SevenNet-l3i5 (machine-learned potential) run on monoclinic TaTi₂Mo₃Al₂ (space group C2) (remark: without LO-TO splitting) finished: ω_max(Γ) = 350 cm⁻¹
rSCAN run on TiTa5C6 (space group P-3m1) finished: V/N = 10.9 Å³/atom
DFT-r2SCAN run on orthorhombic TaNb₂W₂V (space group Cmmm) finished: resistivity ρ at 300 K = 14.4 uOhm cm
vdW-DF2 run on triclinic Li₂InAlSeS₃ (space group P1) finished: V/N = 23.7 Å³/atom
DFT-HSE06 run on hexagonal VPdNi (space group P6̄m2) finished: enthalpy of formation = -0.14 eV/atom
DFT (LDA) run on trigonal ZrMo₃S₅Te₃ (space group P3m1) finished: magnetization M = 0.00 μB per atom
DFT-HSE06 run on rhombohedral CdZn₃S₃Se (space group R3m) finished: lowest zone-center optical phonon frequency (negative if imaginary) = 43.76 cm⁻¹
DFT-HSE06 run on rhombohedral Ca₄N₂ClI (space group R3̄m) finished: calculated minimum direct band gap = 3.534 eV
OFR2 run on Hf2SnN (space group R3m) finished: V/N = 16.3 Å³/atom
DFT (LDA) run on MoCr7 (space group I4/mmm) finished: average DOS within approximately ±0.2 eV of the Fermi level = 0.769 states/eV per atom
DFT-HSE06 run on tetragonal LaPtGe₃ (space group I4mm), +1.5% uniaxial strain along [001] finished: calculated electronic band gap = 0.00 eV
DFT-HSE06 run on triclinic CdSc₂SeTe₃ (space group P1) finished: V/N = 35.7 Å³/atom
BLYP run on cubic ScRuNiIn (space group F4̄3m) finished: V/N = 16.9 Å³/atom
r²SCAN+SOC run on monoclinic PdAuZn (space group Cm), -2.25% biaxial strain in the (001) plane finished: V/N = 15.0 Å³/atom
DFT-r2SCAN run on cubic TiMo₂Mn (space group F4̄3m), on the lattice of WMo2Mn (remark: without LO-TO splitting) finished: ω_max(Γ) = 287 cm⁻¹
DFT (LDA) run on cubic TiVMoRu (space group F4̄3m) finished: enthalpy of formation = -0.37 eV/atom